Computed values

NiSi3P4 [I-42m], (001) plane strained biaxially by +1% by GGA-PBEsol -> E_strained − E_unstrained 1.792 meV atom⁻¹, half-trace of the in-plane stress tensor (compression negative) 1.677 GPa
gallium monoarsenide, (001) plane strained biaxially by -1.2% by r²SCAN -> E_strained − E_unstrained 2.611 meV atom⁻¹, half-trace of the in-plane stress tensor (compression negative) -1.567 GPa
GeSi3 [P-4m2], (001) plane strained biaxially by -2.4% by GFN1-xTB (tight binding) -> E_strained − E_unstrained 10.67 meV atom⁻¹, half-trace of the in-plane stress tensor (compression negative) -3.248 GPa
zincblende boron monophosphide [F-43m], (001) plane strained biaxially by +1.5% by r²SCAN -> E_strained − E_unstrained 6.342 meV atom⁻¹, half-trace of the in-plane stress tensor (compression negative) 5.748 GPa
palladium, +1.2% [001] uniaxial strain by PET-OMat-S (machine-learned potential) -> E_strained − E_unstrained 0.304 meV atom⁻¹, stress along the uniaxial loading direction (positive for tension) 0.536 GPa
Ti2Ga [P63/mmc], -4.5% biaxial strain in the (0001) plane by MACE-MPA-0 (machine-learned potential) -> E_strained − E_unstrained 76.31 meV atom⁻¹, half-trace of the in-plane stress tensor (compression negative) -18.06 GPa
GaAlN2 [P4/mmm], -2% uniaxial strain along [001] by PET-OMat-S (machine-learned potential) -> E_strained − E_unstrained 2.918 meV atom⁻¹, stress along the uniaxial loading direction (positive for tension) -5.354 GPa
AlB2N2P [P3m1], biaxially strained by +1.5% in the (0001) plane, cell otherwise fixed by PET-OMat-S (machine-learned potential) -> E_strained − E_unstrained 6.025 meV atom⁻¹, half-trace of the in-plane stress tensor (compression negative) 6.471 GPa
indium monophosphide, +1.5% [001] uniaxial strain by CHGNet 0.3.0 (machine-learned potential) -> E_strained − E_unstrained 0.563 meV atom⁻¹, stress along the uniaxial loading direction (positive for tension) 0.491 GPa
rock-salt BaTe [Fm-3m], +2% biaxial strain in the (110) plane, other dimensions held by PET-OMat-S+D3(BJ) (machine-learned potential) -> E_strained − E_unstrained 7.332 meV atom⁻¹, half-trace of the in-plane stress tensor (compression negative) 1.312 GPa
rock-salt HfN [Fm-3m], +3% uniaxial strain along [001], other dimensions held by SevenNet-l3i5 (machine-learned potential) -> E_strained − E_unstrained 14.59 meV atom⁻¹, stress along the uniaxial loading direction (positive for tension) 12.69 GPa
HAlO2 [Pmn21], +1.5% biaxial strain in the (001) plane by GGA-PBE -> E_strained − E_unstrained 3.764 meV atom⁻¹, half-trace of the in-plane stress tensor (compression negative) 5.363 GPa
cubic cadmium monosulfide [F-43m], (001) plane strained biaxially by +4.5% by GGA-PBEsol -> E_strained − E_unstrained 13.20 meV atom⁻¹, half-trace of the in-plane stress tensor (compression negative) 1.896 GPa
zinc monoxide, (0001) plane strained biaxially by -1.5% by PET-OMAD-S (machine-learned potential) -> E_strained − E_unstrained 3.480 meV atom⁻¹, half-trace of the in-plane stress tensor (compression negative) -3.164 GPa
fcc Ca [Fm-3m], -3% biaxial strain in the (001) plane by MEAM (force field) -> E_strained − E_unstrained 5.275 meV atom⁻¹, half-trace of the in-plane stress tensor (compression negative) -0.697 GPa
AlBN2 [P3m1], (10-10) plane strained biaxially by -2.4% by AM05 -> E_strained − E_unstrained 17.67 meV atom⁻¹, half-trace of the in-plane stress tensor (compression negative) -14.65 GPa
hexagonal close-packed osmium, (0001) plane strained biaxially by -0.8% by SevenNet-0 (machine-learned potential) -> E_strained − E_unstrained 1.663 meV atom⁻¹, half-trace of the in-plane stress tensor (compression negative) -2.109 GPa
SiGe [Pmma], (001) plane strained biaxially by -0.5% by GFN1-xTB (tight binding) -> E_strained − E_unstrained 0.432 meV atom⁻¹, half-trace of the in-plane stress tensor (compression negative) -0.595 GPa
rock-salt SrO [Fm-3m], -3% biaxial strain in the (001) plane, other dimensions held by GGA-PBE -> E_strained − E_unstrained 22.95 meV atom⁻¹, half-trace of the in-plane stress tensor (compression negative) -7.610 GPa
beta-strontium carbodiimide, (0001) plane strained biaxially by +0.8% by PET-OMAD-S (machine-learned potential) -> E_strained − E_unstrained 0.569 meV atom⁻¹, half-trace of the in-plane stress tensor (compression negative) 0.662 GPa
B1 caesium fluoride, (001) plane strained biaxially by -2% by PET-OMAD-S (machine-learned potential) -> E_strained − E_unstrained 3.803 meV atom⁻¹, half-trace of the in-plane stress tensor (compression negative) -1.226 GPa
GaInP2 [P3m1], +1.2% [0001] uniaxial strain by PET-OMAD-S (machine-learned potential) -> E_strained − E_unstrained 1.407 meV atom⁻¹, stress along the uniaxial loading direction (positive for tension) 1.612 GPa
PtHfSi [F-43m], (111) plane strained biaxially by +0.75% by vdW-DF-cx -> E_strained − E_unstrained 2.038 meV atom⁻¹, half-trace of the in-plane stress tensor (compression negative) 2.318 GPa
SrGaSnH [P3m1], +1.6% biaxial strain in the (0001) plane by PBE+D3(BJ) -> E_strained − E_unstrained 4.157 meV atom⁻¹, half-trace of the in-plane stress tensor (compression negative) 1.837 GPa